ZnCu2Al2Te6 [P1]
functional: DFT (PBEsol)
density of states within about 0.4 eV of the Fermi energy: 0.429 states/eV per atom

PdSiTe [Pca21]
functional: TM
remark: doubtful: the average over energy may be far from the value at the Fermi level itself, and can even change the other way
density of states within about 0.4 eV of the Fermi energy: 0.212 states/eV per atom

Co9WVTi [R3m, rhombohedral], -3.6% biaxial strain in the (11-20) plane
functional: DFT (r2SCAN)
density of states within about 0.4 eV of the Fermi energy: 0.888 states/eV per atom
mean biaxial stress (tension positive): -20.58 GPa

Lu3O8 [P-62m, hexagonal]
functional: DFT (PBEsol)
density of states within about 0.4 eV of the Fermi energy: 0.979 states/eV per atom

Ir5CrSc6 [Immm, orthorhombic], at 1.5 GPa
functional: DFT (r2SCAN)
density of states within about 0.4 eV of the Fermi energy: 0.311 states/eV per atom
spin polarization P close to the Fermi level: 16.89 %
maximum atom-resolved spin moment: 3.583 Bohr magnetons

PdCaGe [P21/c, monoclinic]
functional: MS0
density of states within about 0.4 eV of the Fermi energy: 0.380 states/eV per atom

ScAgZn6 [Cmmm], P4/mmm order
functional: DFT (PBEsol)
density of states within about 0.4 eV of the Fermi energy: 0.306 states/eV per atom

PbAlCo [Pnma, orthorhombic]
functional: WC
density of states within about 0.4 eV of the Fermi energy: 0.648 states/eV per atom

Sn3Pd2Ni6Sb [Pmm2, orthorhombic]
functional: PBEsol+SOC
density of states within about 0.4 eV of the Fermi energy: 0.656 states/eV per atom

Sn2Rh [Cmce, orthorhombic], +2% uniaxial strain along [100]
functional: DFT (PBEsol)
remark: doubtful: the average over energy may be far from the value at the Fermi level itself, and can even change the other way
density of states within about 0.4 eV of the Fermi energy: 0.375 states/eV per atom

Pt2La3CaSi2 [Pm, monoclinic]
functional: vdW-DF3-opt1
density of states within about 0.4 eV of the Fermi energy: 0.760 states/eV per atom

PdPt2Co5 [R3m, rhombohedral], spins ferromagnetic
functional: optPBE-vdW
density of states within about 0.4 eV of the Fermi energy: 1.065 states/eV per atom
spin polarization P close to the Fermi level: -61.67 %
maximum atom-resolved spin moment: 1.845 Bohr magnetons

TaNb2WSe8 [P-6m2]
functional: r²SCAN+rVV10
density of states within about 0.4 eV of the Fermi energy: 0.542 states/eV per atom

KMnC3N3 [Fm-3m]
functional: DFT (PBEsol)
density of states within about 0.4 eV of the Fermi energy: 0.233 states/eV per atom
spin polarization P close to the Fermi level: -90.53 %
maximum atom-resolved spin moment: 1.439 Bohr magnetons

TiP4 [Cmmm, orthorhombic]
functional: DFT (r2SCAN)
density of states within about 0.4 eV of the Fermi energy: 0.410 states/eV per atom

In2Au3Ag3 [C2, monoclinic]
functional: SOGGA
remark: doubtful
density of states within about 0.4 eV of the Fermi energy: 0.321 states/eV per atom